Simulation summary

Ga7AlAs8 (space group F-43m), Er atom occupying a Ga lattice site, an ordered alloy, on the 24g site with 4 As neighbours at a mean 2.46 Å | DD-RSH-CAM | distance from the Er atom to its nearest neighbour, As (charge 0) 2.70 Å | displacement of the Er atom from the lattice site (charge 0) 0.12 Å